{"compound": "delta-gallium selenide", "system": "nanosheet, 3L", "method": "PBE+D3", "E_vac − E_VBM [eV]": 5.27, "experiment": "GaSe (phase not stated): ionisation energy = 5.4 eV"}
{"compound": "B20 cobalt monosilicide", "space_group": "P213, cubic", "system": "neutral H interstitial defect, 32-atom supercell, Si-rich conditions", "method": "LDA", "remark": "doubtful: it includes the strain energy of another functional's geometry", "ΔEf [eV]": 0.38}
{"compound": "Se5Te3", "space_group": "Pm-3m, cubic", "method": "LAK", "remark": "doubtful: the cell and its end members may not have kept one structure", "alloy formation energy referenced to the Pm-3m phases of tellurium and selenium [meV/atom]": -17.42}
{"compound": "LiPd", "space_group": "P-6m2, hexagonal", "system": "neutral Pd vacancy, 36-atom supercell, Li-rich conditions", "method": "PET-MAD-S 1.6 (machine-learned potential)", "ΔEf [eV]": 0.90}
{"compound": "MnNiP", "space_group": "P-62m, hexagonal", "system": "Cu-on-Ni substitution, 11.1% Cu doping", "method": "PBEsol", "electronic DOS in a window of about ±0.4 eV centered on the Fermi energy [states/eV per atom]": 0.653, "net spin magnetisation per cell [μB]": 19.24, "maximum site-projected spin moment [μB]": 2.125}
{"compound": "marcasite-type osmium diphosphide", "system": "(010) surface, t_film = 14.7 Å", "method": "LAK", "electron affinity (EA) [eV]": 4.81}
{"compound": "Ge2O6Sn", "space_group": "C2, monoclinic", "method": "LDA", "remark": "doubtful: it includes the strain energy of another functional's geometry", "formation energy per atom [eV/atom]": -1.79}
{"compound": "InGaSe2", "space_group": "R3m", "method": "r2SCAN+D4", "remark": "doubtful: it includes the strain energy of another functional's geometry", "formation energy per atom [eV/atom]": -0.64}
{"compound": "CuPt-ordered InGaAs2", "space_group": "R3m", "system": "C substituting for As (next to 1 Ga and 3 In), 1 in 14", "method": "PBE", "remark": "doubtful: it includes the strain energy of another functional's geometry", "energy of substitution [eV]": 2.78}
{"compound": "GeN4O2Si2Ti", "space_group": "P1, triclinic", "method": "PBE", "volume per atom [Å³/atom]": 13.8}
{"compound": "GaN2Sc", "space_group": "R-3m, rhombohedral", "method": "MACE-MPA-0 (machine-learned potential)", "volume per atom [Å³/atom]": 10.5}
{"compound": "Al2AsP", "space_group": "P3m1, trigonal", "system": "(11-20) surface, t_film = 11.9 Å", "method": "HSE06@PBE", "calculated minimum direct band gap [eV]": 2.371}
{"compound": "SSeTe2Zn4", "space_group": "P-42m, tetragonal", "method": "PBEsol", "orientationally averaged effective hole mass (harmonic average) [m₀]": 0.208, "Hill shear modulus [GPa]": 27.19, "isotropic Young's modulus in the Voigt–Reuss–Hill (VRH) scheme [GPa]": 70.77, "maximum phonon frequency at Γ (simulation cell) [1/cm]": 268.6, "excess enthalpy over a mechanical mixture of P-43m Zn4Te3Se and P-43m Zn4SeS3 [meV/atom]": 30.58, "Voigt-Reuss-Hill Poisson ratio ν_VRH": 0.301}
{"compound": "Hf6C5", "space_group": "C2/m", "method": "PET-MAD-S 1.6 (machine-learned potential)", "volume per atom [Å³/atom]": 13.6}
{"compound": "Pd", "space_group": "Fm-3m", "system": "(110) surface, 6.9 Å film", "method": "PBE+rVV10L", "remark": "doubtful: it includes the strain energy of another functional's geometry", "γ_surf [J/m2]": 1.96, "experiment": "Pd (fcc, Fm-3m): mean surface energy = 2.1 J/m²"}
{"compound": "SiSe2", "system": "sheet", "method": "r2SCAN", "formation energy per atom [eV/atom]": -0.51}
{"compound": "AgCd", "space_group": "Pm-3m", "system": "(110) surface, 7.0 Å film", "method": "PW91", "calculated electronic band gap [eV]": 0.00, "experiment": "bulk AgCd (Pm-3m): band gap = 0 eV (metallic, no gap)"}
{"compound": "ε-gallium telluride", "system": "nanosheet, number of layers: 1", "method": "PBE+rVV10L", "E_vac − E_VBM [eV]": 5.35, "experiment": "GaTe (C2/m): ionisation energy = 4.95 eV"}
{"compound": "spinel CdGa2O4", "space_group": "Fd-3m", "method": "PBEsol", "mean electronic dielectric constant ε∞": 4.585, "static refractive index n(0) averaged over directions": 2.141, "optical birefringence (extraordinary minus ordinary)": 0.000}
{"compound": "AlAs3Ga2In3N3", "space_group": "P3m1, trigonal", "method": "LDA", "remark": "doubtful: it includes the strain energy of another functional's geometry", "excess enthalpy over a mechanical mixture of P3m1 In3Ga2AlAs6 and P3m1 In3Ga2AlN6 [meV/atom]": 239.9}
{"compound": "MoSeTe", "space_group": "P63mc, hexagonal", "system": "nanosheet, 2L", "method": "rev-vdW-DF2", "calculated electronic band gap [eV]": 0.77}
{"compound": "Al2As4In3N", "space_group": "R3m, rhombohedral", "system": "(010) surface, t_film = 6.0 Å", "method": "PET-OMAD-S (machine-learned potential)", "γ_surf [J/m2]": 0.60}
{"compound": "TiBiFe2O6", "space_group": "R3", "method": "PBEsol", "remark": "not the ground state", "magnetization M [μB/atom]": 0.90}
{"compound": "S5SeW3", "system": "nanosheet", "method": "LDA", "remark": "doubtful", "electron affinity (EA) [eV]": 3.81}
{"compound": "Zn2SSe", "space_group": "R3m", "method": "Stillinger-Weber (force field)", "volume per atom [Å³/atom]": 21.4}
{"compound": "Al2SSe", "space_group": "R3m, rhombohedral", "system": "nanosheet, 3L", "method": "MS2", "calculated minimum direct band gap [eV]": 2.826}
{"compound": "CrB-type BaPb", "system": "(001) surface, t_film = 14.4 Å", "method": "AM05", "electron work function [eV]": 2.41}
{"compound": "HfNi4As2", "space_group": "P42/mnm", "method": "LDA", "remark": "doubtful: it includes the strain energy of another functional's geometry", "formation energy per atom [eV/atom]": -0.56}
{"compound": "strontiofluorite (strontium fluoride)", "system": "(111) surface, t_film = 9.9 Å", "method": "HSE06@PBE", "calculated electronic band gap [eV]": 8.40}
{"compound": "VIr3", "space_group": "Pm-3m", "method": "PBEsol", "electronic DOS in a window of about ±0.2 eV centered on the Fermi energy [states/eV per atom]": 0.561, "average vF [10⁵ m/s]": 4.640}
{"compound": "MoSi8Ti3", "space_group": "Imm2, orthorhombic", "system": "neutral Si vacancy (next to 2 Mo, 4 Si and 2 Ti), supercell size: 36 atoms", "method": "r2SCAN", "electronic DOS in a window of about ±0.4 eV centered on the Fermi energy [states/eV per atom]": 0.317}
{"compound": "Ba2O6TiZr", "space_group": "P4mm, tetragonal", "method": "r2SCAN", "CBM effective mass [m₀]": 0.68}